- zincblende zinc polonide (110): HSE06, as a correction to r2SCAN+rVV10 IP (HSE06) 5.06 eV, electron affinity (EA) from the HSE06 hybrid functional 4.53 eV
- GdBN2 (01-12) [R-3c]: HSE06, as a correction to r2SCAN+rVV10 (remark: about 1.5 eV more on a face of like energy) IP (HSE06) 3.90 eV, electron affinity (EA) from the HSE06 hybrid functional 0.61 eV